First-principles data

With HSE06, we obtain for Cl on O's site next to a vacancy of O in alpha-Al2O3 (space group R-3c) (in the lowest form on its migration path) (remark: a rival form or path lies close; not checked against measurements) a lowest of the three principal elastic dipole components, charge +1, Fermi level pinned to the VBM (positive = lattice dilation) of 8.2 eV, a P2 (principal elastic dipole components ordered P1 ≤ P2 ≤ P3, positive = expansive), q = +1, EF = E_VBM of 11.9 eV and an elastic dipole tensor, max. principal value (q = +1, EF at VBM, > 0 for expansion) of 25.8 eV. With RPBE ΔSCF on r2SCAN+rVV10 geometries, we obtain for a surface Cu atom (bonded to 9 Cu, and to Cl of the adsorbate; 0.1 Å above the adsorbate-free surface's top heavy atom; one of 4 alike) beside reacted MoOCl4 (split into Cl3MoO (on Cu) and Cl (on Cu)) on clean Cu(111) (surface coverage 1.14 nm⁻²) (remark: its lab check passed, but had no case like this; other products may be lower) a Cu 2p3/2 binding energy (referenced to the Fermi level, calibrated to one measured line) of 932.53 eV and a Cu 2p3/2 CLS relative to the substrate component of -0.28 eV. As measured, Ti (hcp, P63/mmc) has a work function of 4.45 eV ((0001) face). With r2SCAN+rVV10 on rescaled PBEsol geometries, we obtain for the (0001) surface of Ti (space group P63/mmc) (unreconstructed) (remark: not checked against measurements) a work function φ of 4.64 eV. Calculations on the dissociation of MoCl4(NH2)⁺ into MoCl4⁺ and NH2 in the gas phase with ωB97M-V//ωB97X-D3(BJ) (remark: not checked against measurements) yield an E_diss at 0 K of 1.81 eV. With rev-vdW-DF2, we obtain for Si in place of one Ti atom 1.8 Å below the Si-terminated C54-TiSi2(111) surface (shortest axis a, longest axis c, silicon relaxes out of the lattice site) (remark: the clean surface is partly reconstructed) a perpendicular height of silicon measured from the outermost atoms of the clean surface of -0.42 Å, a distance of Si from the ideal lattice position of 1.57 Å, a shortest distance from the Si atom to another Si atom of 2.41 Å, a closest silicon–titanium contact distance of 2.64 Å, a partial charge on Si from Bader analysis of -0.23 e and a largest atomic displacement in the host lattice of 0.90 Å. Calculations on tetrakis(dimethylamido)titanium adsorbed on amorphous Si3N4 with 4.3 NH2 and 4.3 NH per 100 Å² of surface (slab cell with a surface area of 1.16 nm²) with r2SCAN+rVV10 (remark: one patch of a glass that a learned potential made; the slab has a lower form) yield a change in the surface-normal dipole moment per cell on adsorption, positive if its positive end is on the vacuum side of 0.02 e Å, a zero-point energy (ZPE) contribution to the adsorption energy of 0.03 eV and a molar entropy of adsorption (harmonic) at 250 °C and 1 bar of -199 J/(mol K). With r2SCAN+rVV10, we obtain for the band of the O-H stretch of weakly hydrogen-bonded OH bonded to Si (2 modes per cell) at the reacting site before the step O-H* + HfCp(NMe2)3 → O-Hf(C5H5)(NMe2)2* + HNMe2 on alpha-cristobalite SiO2 (101) surface carrying 4.9 × 10¹⁴ single silanols/cm² (A_cell = 1.6 nm²) (remark: such values missed their lab check in r2SCAN+rVV10) an intensity-weighted harmonic frequency ΣI_iω_i/ΣI_i of 3697 1/cm and a harmonic frequency ω of the deuterated analog (D for H) of 2693 1/cm. Calculations on an O atom (neighbours Ga at 1.85 Å (which has 4 O), Zn at 1.93 Å (4 O), In at 2.17 Å (6 O); 3.27 Å from the defect) at an O vacancy (charge 0; the missing O was bonded to 1 Ga and 2 Zn; nearest metals Ga at 1.6 Å, Zn at 1.7 Å, Zn at 2.1 Å, Zn at 2.9 Å and Ga at 3.0 Å) in low-density amorphous structure of InGaZnO4 at 5.24 grams per cubic centimetre with HSE06 ΔSCF on r2SCAN geometries (remark: not checked against measurements; a learned potential made the glass; includes a lasting rearrangement of the glass) yield an O 1s chemical shift in binding energy, referenced to the average of all O sites in the defect-free film of -0.07 eV. Calculations on Sb_Ga in corundum-type gallium oxide (charge +2, defect conc. 1E20 cm-3, w/o free-carrier scattering) with PBEsol (partly with r2SCAN force constants) + T-matrix and Boltzmann transport (remark: the same calculation in r2SCAN missed its lab check on dopants that give free carriers) yield a mean rate of pure mass-difference scattering of phonons by defects at 1.5 THz of 0.19 ns⁻¹, a mean rate of pure mass-difference scattering of phonons by defects at 2 THz of 0.79 ns⁻¹, a mean rate of pure mass-difference scattering of phonons by defects at 3 THz of 12 ns⁻¹, a mean rate of pure mass-difference scattering of phonons by defects at 4 THz of 31 ns⁻¹, a mean rate of pure mass-difference scattering of phonons by defects at 6 THz of 24 ns⁻¹ and a mean rate of pure mass-difference scattering of phonons by defects at 8 THz of 21 ns⁻¹. With LAK on r2SCAN geometries, we obtain for an In atom (bonded to 5 O; 2.03 Å from the defect) at an O vacancy (charge +2; the missing O was bonded to 3 In and 1 Zn; nearest metals In at 2.0 Å, In at 2.2 Å, In at 2.6 Å, Zn at 2.8 Å and Zn at 2.9 Å) in amorphous In-Zn oxide (In:Zn = 1:3) (remark: such values missed their lab check, which had only other elements; a learned potential made the glass; includes a lasting rearrangement of the glass) a quadrupole coupling constant C_Q of ¹¹⁵In of -312 MHz. Calculations on wurtzite ZnO with Mg on 16.7% of the cation sites ((0001) film at 0% biaxial strain, one quasi-random Zn40Mg8O48 cell, single domain) with r²SCAN (remark: not checked against measurements) yield a stiffness coefficient C11 of 208 GPa, a stiffness coefficient C12 of 124 GPa, a stiffness coefficient C13 of 109 GPa, a stiffness coefficient C33 of 210 GPa and a stiffness coefficient C44 of 41 GPa. With RPBE//PBE0-D3(BJ), we obtain for the gas-phase reaction RuO2 → RuO + O (remark: not checked against measurements; spin-orbit coupling is treated only roughly) a ΔH_rxn at 298 K of 554.6 kJ mol⁻¹. With r2SCAN+rVV10, we obtain for an inhibitor layer of HCOOH (bound by HCOOH → CHO2* + ½ H2) on bare Ru(0001) (1.57 nm² cell) (remark: this method missed its lab check on layers' densities and losses) an incremental reaction energy per molecule from 0 to 0.6 molecules per nm² of -1.51 eV, an incremental reaction energy per molecule from 0.6 to 1.3 molecules per nm² of -1.61 eV, an incremental reaction energy per molecule from 1.3 to 2.5 molecules per nm² of -1.69 eV, an incremental reaction energy per molecule from 2.5 to 3.2 molecules per nm² of -1.62 eV, an incremental reaction energy per molecule from 3.2 to 4.4 molecules per nm² of -1.66 eV and an incremental reaction energy per molecule from 4.4 to 5.1 molecules per nm² of -1.76 eV. Calculations on the etch step *Co + *Cl → CoCl(g) (the Co is an adatom, and takes Cl from the terrace) on Co(0001) whose terrace holds 1.2 Cl atoms per nm² (A = 0.84 nm² per surface cell) with transition-state theory on RPBE//r2SCAN+rVV10 (remark: not checked against measurements; the products lie above the transition state) yield a lg(k/s⁻¹) for passage over the barrier at 25 °C of 8.2, a lg(k/s⁻¹) for passage over the barrier at 250 °C of 10.2 and a lg(k/s⁻¹) for passage over the barrier at 600 °C of 11.3. Calculations on C_i in monoclinic hafnium oxide (total spin moment of 0 μB in the +4 charge state and 1 μB in the +3 charge state, with a metastable structure in the +3 charge state) with DD-r2SCAN (remark: one charge is never the lowest (negative U); the host also self-traps holes; such values missed their lab check) yield a photon energy of vertical emission on hole capture at charge +3, if radiative of 3.68 eV. Calculations on the gas-phase reaction PH2(tBu) + NH3 → PH(tBu)(NH2) + H2 with PBE0-D3(BJ) yield an imaginary frequency of the transition state (absolute value) of 1110 1/cm, a breaking N-H bond length in the transition state of 1.135 Å, a breaking P-H bond length in the transition state of 1.961 Å, an internuclear distance of the partially formed H-H bond in the activated complex of 1.267 Å and a r‡(P···N), forming of 1.860 Å. Calculations on interstitial oxygen in amorphous indium gallium zinc oxide (In:Ga:Zn = 1:1:2) (charge -1, with O bonded to Ga at 1.90 Å, Zn at 2.07 Å, Ga at 2.14 Å, In at 2.48 Å) with r²SCAN (remark: a learned potential made the glass; a lower form of another sort isn't counted) yield a net charge on that O (Bader partitioning) of -1.10 e. Calculations on Ni substitutional at the W site of freestanding single-layer 2H-WS2 with HSE06 (remark: a hybrid suits the metal reservoir poorly; not checked against measurements) yield a neutral-state formation energy (reference phases: FCC Ni, BCC W) of 4.77 eV. With PBE0-D3(BJ), we obtain for gaseous TiF3 a dipole moment μ of 0.00 D, a HOMO eigenvalue of -7.24 eV, a calculated H-L gap of 4.79 eV, a zero-point energy (ZPE) of 15.9 kJ mol⁻¹, a S⦵(298 K) of 301 J/(mol K) and a harmonic wavenumber of the most intense infrared absorption of 767 1/cm. Calculations on gaseous (CF3CO)2O (name: trifluoroacetic anhydride) with binary-encounter-Bethe (BEB) theory on Hartree-Fock orbitals with an ωB97M-V threshold (remark: not checked against measurements) yield an electron-impact TICS at 100 eV of 13.6 Å², an electron-impact TICS at 200 eV of 12.8 Å², an electron-impact TICS at 500 eV of 8.63 Å² and an electron-impact TICS at 1000 eV of 5.54 Å². With ωB97X-D3(BJ), we obtain for gaseous MoH3 (name: molybdenum trihydride) a centre-to-ligand Mo–H distance of 1.698 Å and an angle between two Mo–H bonds of 108 deg. Calculations on F_Si in diamond cubic silicon (q = 0, S = 1/2, F displaced from the lattice site, akin to an interstitial–vacancy complex) with r2SCAN + T-matrix and Boltzmann transport (remark: this method missed its lab check; leaves out scattering by the defect's spin or reorientation; rough, as its spin state depends on the k-points; rough, as an atom is too loosely held to be harmonic) yield a lattice thermal conductivity (LTC) with 1 × 10^17 defects/cm^3 at T = 300 K of 163 W/(m K), a κL at 300 K with 1 × 10¹⁸ defects/cm³ of 152 W/(m K), a lattice thermal conductivity κl (300 K, 1e19 defects/cm³) of 111 W/(m K) and a lattice heat conductivity for 1 × 10²⁰ defects per cubic centimetre at 300 K of 48.0 W/(m K). With HSE06 on r2SCAN geometries, we obtain for the I2 stacking fault on (0001) in a random wurtzite Al0.917Sc0.083N alloy (neglecting segregation) (remark: the same calculation in r2SCAN missed its lab check) a SFE of 294 mJ/m². With LAK on r2SCAN geometries, we obtain for Si-substituted InP (F-43m, 1.56% Si occupancy on the P site, 3.1×10²⁰ cm⁻³) (periodic impurity array (q = 0), undoped r2SCAN+rVV10 latt. params., w/o SOC) (remark: not checked against measurements) a distance of EF below the VB edge (undoped host, equal number of holes, jellium countercharge) of 0.105 eV. Calculations on an O atom (bonded to 2 Ga and 2 Zn; 2.60 Å from the defect) at an O vacancy holding two H (charge +2; as one H on metal and a hydroxyl; the missing O was bonded to 1 Ga and 3 Zn; nearest metals Ga at 1.7 Å, Zn at 2.0 Å, Zn at 2.1 Å, Zn at 2.4 Å and Ga at 3.3 Å) in amorphous In-Ga-Zn oxide (In:Ga:Zn = 1:3:6) with r²SCAN (remark: such values missed their lab check; a learned potential made the glass; includes a lasting rearrangement of the glass; the sign means little, as η is near 1) yield a ¹⁷O C_Q of -2.90 MHz and an EFG asymmetry parameter η of 0.95. Calculations on the V_Hf center (V = vanadium) in free-standing monolayer HfS2 (1T polytype) with r2SCAN+rVV10 (remark: a lower bound, as the guest's own compounds aren't counted; not checked against measurements) yield a formation energy at q = 0 under hafnium-rich conditions with body-centered cubic vanadium as the V source of 2.95 eV and a formation energy at q = 0 under sulfur-rich conditions with body-centered cubic vanadium as the V source of -2.26 eV. Calculations on the reaction of AlH(CH3)2 with HI to form AlH(CH3)I and CH4 in the gas phase with PW6B95-D3(BJ)//ωB97X-D3(BJ) yield a heat of reaction ΔH at 298 K of -160.3 kJ mol⁻¹. With CCSD(T)//ωB97X-D3(BJ), we obtain for the gas-phase ion-pair formation e⁻ + SiH2(SiMe3) → SiH2⁻ + SiMe3⁺ + e⁻ (remark: not checked against measurements) a thermochemical threshold at 0 K of 7.72 eV. With r2SCAN+rVV10, we obtain for an O vacancy near the interface of amorphous HfO2 on amorphous InGaZn4O7 (2.9 Å into the amorphous InGaZn4O7 from interface 2, total charge 0, reaction: the O vacancy + H2 → 2 H on its cations) (remark: one path at one site in one model; not checked against measurements) a transition-state energy relative to the isolated neutral site and gas-phase H2 of 0.90 eV and a final-state energy on the reaction path, measured from the unreacted neutral site and isolated H2 of -0.50 eV. Calculations on O at the asymmetric 35.4° grain boundary (1 -4 1)/(-11 -4 5) (Σ27) in bcc Mo (lowest arrangement found, 3.17 solute atoms per nm²) with LAK + Landauer transport (remark: the same calculation in r2SCAN missed its lab check on pure metals' clean boundaries; the solute changed the boundary's structure) yield an increase in resistance-area product over the clean boundary of 0.146 fΩ m², a RA of 1.14 fΩ m², a mean electron reflectance with the (1 -4 1) grain as the incident side of 57.7 %, a mean electron reflectance with the (-11 -4 5) grain as the incident side of 56.9 % and a specific Landauer conductance (per unit area) of 0.5017 ×10¹⁵ S/m². With one-shot HSE06 on r2SCAN+rVV10 orbitals and geometries, we obtain for an unsupported 5-cation-layer ZrO2 (101) slab cleaved from the tetragonal P42/nmc phase (orientation given for a 3.6 × 3.6 × 5.2 Å bulk cell, each surface carrying 4 adsorbed H2O per 45 Å²) (remark: not checked against measurements; sensitive to the arrangement of H) an ionisation potential shift relative to the clean slab (measured from the bulk valence band maximum, averaged over the two faces) of -1.71 eV. With ωB97M-V//ωB97X-D3(BJ), we obtain for gaseous MnI3 (name: manganese triiodide) (remark: spin-contaminated; lacks the spin-orbit correction) a ΔE_relax (cation, neutral geometry → rearranged cation geometry) of -0.66 eV.